Within SG4, Zn<sub>3</sub>Rh<sub>2</sub>Ca<sub>4</sub> (001) in C2/m, no. 12 (13.1 Å film) (remark: doubtful) is found to have a density of electronic states g(E) within roughly 0.2 eV on either side of the Fermi level of 0.639 states/eV per atom. Within r²SCAN, the (001) surface of FeAl5 in Pmma (13.9 Å film) is found to have a density of electronic states g(E) within roughly 0.2 eV on either side of the Fermi level of 0.469 states/eV per atom. GaNi<sub>4</sub>Zr<sub>2</sub>Sb in P-3m1, no. 164 was studied in r²SCAN, where its density of electronic states g(E) within roughly 0.2 eV on either side of the Fermi level equals 0.506 states/eV per atom. Within HISS, RuMo<sub>8</sub> (110) in I4/mmm, no. 139 (19.8 Å film) is found to have a density of electronic states g(E) within roughly 0.2 eV on either side of the Fermi level of 0.589 states/eV per atom.